- W2FeB2 (Immm), (013) surface: DFT (r2SCAN) work function 4.73 eV
- ordered Ga0.2Al0.8Sb (No. 44): DFT (r2SCAN) electronic permittivity by r2SCAN 11.01
- Cd1 Cu4 Hf1(211) slab (No. 216): DFT (r2SCAN) surface energy 1.89 J/m2
- MnSn2O6 (P42/mnm): r2SCAN+U density 6.43 g/cm³, energy above competing phases 40 meV/atom
- Mn5Ir (Cmmm): r2SCAN, from the optical spectrum plasma energy of the free electrons 3.36 eV
- Ag1 Al1 Hg2 S4 (No. 121): r2SCAN+rVV10 bulk modulus 66 GPa
- Li3 O3 Sc1 (No. 148): Boltzmann equation in r2SCAN share of the lattice thermal conductivity that is tunnelling between modes at 300 K by the Boltzmann equation in r2SCAN 8.46 %, ratio of the best direction's lattice thermal conductivity to the worst's at 300 K by the Boltzmann equation in r2SCAN 1.29, lattice thermal conductivity in its worst direction at 300 K by the Boltzmann equation in r2SCAN 6.51 W/(m K), mean width of the phonons, as a share of their frequency, at 300 K by the Boltzmann equation in r2SCAN 2.45 %, mean lattice thermal conductivity in r2SCAN at 300 K 7.78 W/(m K)
- Be1 C2 Nb4 (No. 63): DFT (r2SCAN) density 7.31 g/cm³, energy above competing phases -3 meV/atom, cohesive energy 6.92 eV/atom, states at Fermi level 0.35 per eV per atom